DFT results

| crystal | symmetry | system | theory | remark | result |
|---|---|---|---|---|---|
| indium mononitride (InN) | P6<sub>3</sub>mc | I3 stacking fault, also called T2, on the (0001) plane, periodic images 52 Å apart | HSE06 on r²SCAN geometries | - | calculated band-gap shrinkage 0.072 eV; ΔE<sub>v</sub> relative to the perfect crystal 0.042 eV; conduction band offset relative to the perfect crystal (positive upward) -0.030 eV; calculated reference band gap, defect-free bulk 0.679 eV |
| a-Al<sub>2</sub>O<sub>3</sub> with an OH site density of 7.2 sites/nm² | - | reaction [C2H5S2]* + MoO2Cl2 → Cl* + [C2H5S2]MoO2Cl at a full inhibitor layer of 1,2-ethanedithiol (bound by ethanedithiol + OH* → C2H5S2* + H2O; 2.7 per nm²), A = 1.11 nm², P = 10 Pa | transition-state theory on rev-vdW-DF2//r²SCAN+rVV10 | not checked against measurements; an unconfirmed saddle; in the adsorbed product the ligand only bridges to the surface; one patch of a glass that a learned potential made; the separated products may be too high; the slab has a lower form; with estimated vibrations | log10(net TOF / s⁻¹) at 250 °C, without competing reactions 1.9; log10(net TOF / s⁻¹) at 400 °C, without competing reactions 1.1; log10(net TOF / s⁻¹) at 550 °C, without competing reactions 0.7 |
| atomic N adsorbed on α-cristobalite SiO2(101) with 4.9 single silanols per nm² | - | adsorbate surface density 0.61 × 10¹⁸ m⁻² | r²SCAN+rVV10 | at best metastable, as a reacted form is lower in r2SCAN+rVV10; a bond of the surface opens | d<sub>min</sub>(N_ads-Si_surf) 1.76 angstrom; d<sub>min</sub>(N_ads-O_surf) 1.39 angstrom |
| nickel monoaluminide (NiAl) | Pm-3m | nitrogen interstitial, energetically most favorable site, gaseous N<sub>2</sub> as the N reservoir | PBEsol on rescaled r²SCAN geometries | not checked against measurements | dissolution energy neglecting zero-point vibrations 1.29 eV; dissolution energy with r2SCAN zero-point correction 1.31 eV |
| amorphous gallium zinc oxide with an atomic Ga:Zn ratio of 1:1 | - | O atom (bonded to 2 Ga and 1 Zn; 2.69 Å from the defect) at interstitial H (charge -1; as H on metal; nearest metals Ga at 1.6 Å, Ga at 2.2 Å, Ga at 3.0 Å, Zn at 3.1 Å and Zn at 3.3 Å) | LAK on r²SCAN geometries | such values missed their lab check; a learned potential made the glass; usually not the lowest form at this charge | C_Q(¹⁷O) 4.68 MHz |
| thermal ALD Ir on Ir(211) (precursor: IrCp(CO)2, reactant: H<sub>2</sub>) | - | doses: 10 Pa for 2 s then 100 Pa for 10 s, with 5 s purges | a mean-field microkinetic model on optB88-vdW//rev-vdW-DF2 (worse than guessing on published processes) | this model missed its lab check; every site acts as a step edge in the model; the precursor already loosens a ligand as it lands; the model has no sink for the precursor's carbon, so any that stays limits growth; self-limited growth | net Ir GPC at 100 °C 2.2 atoms/nm²; net Ir GPC at 200 °C 1.5 atoms/nm²; net Ir GPC at 300 °C 12 atoms/nm²; net Ir GPC at 400 °C 10 atoms/nm² |
| ScSi | Cmcm | interstitial Sc | r²SCAN + transition-state theory with r²SCAN vibrations | this method missed its lab check on diffusion in compounds; uses lower magnetic states in which it wasn't relaxed | base-10 logarithm of the c-axis defect diffusivity in cm²/s at 300 °C -9.8 |
| C<sub>6</sub>H<sub>6</sub>(ad) → cyclo-CCHCHCHCHCH(ad) + H(ad) on copper (111) | - | - | harmonic transition-state theory on rev-vdW-DF2 | this method missed its lab check on barriers | lg(k<sub>fwd</sub>/s⁻¹) at 200 °C -2.5; lg(k<sub>fwd</sub>/s⁻¹) at 300 °C 0.1; lg(k<sub>fwd</sub>/s⁻¹) at 400 °C 2.0; base-10 logarithm of the per-site reverse rate constant in s⁻¹ at 300 °C and unit coverages 7.8; common logarithm of the reaction probability per molecule striking the surface from the gas at 300 °C -10.2 |